Sr3LaMnCrO8 (Amm2) by r2SCAN+U -> average volume of strontium atoms by Bader partitioning 15.8 Å^3, average volume of lanthanum atoms by Bader partitioning 18.1 Å^3, average volume of manganese atoms by Bader partitioning 6.5 Å^3, average volume of chromium atoms by Bader partitioning 7.4 Å^3, average volume of oxygen atoms by Bader partitioning 12.9 Å^3